DFT results

| Formula | Space group | Functional | Remark | Alloy formation enthalpy from the Pm3̄m parent compounds CoIn₄ and CoMg₄ [meV atom⁻¹] |
|---|---|---|---|---|
| CoMg3In | P4/mmm | WC | doubtful: it includes the strain energy of another functional's geometry | -67.12 |
| Co-Mg-In compound CoMg₂In₂ | P4/mmm | WC | doubtful: it includes the strain energy of another functional's geometry | -75.70 |